Crystal  Case  Functional  Remark  −ΔE for the capture of 2 free F atoms, with q = +1 before and after capture [eV]  −ΔE for the capture of 2 free F atoms, with q = 0 before and after capture [eV]
an O vacancy with added 2 F near the interface of orthorhombic HfO2(100) on amorphous SiO2  0.7 Å into the orthorhombic HfO2 from interface 1  hybrid DFT (HSE06)  one site in one model; includes a wider rearrangement of the stack; not checked against measurements  8.71  11.86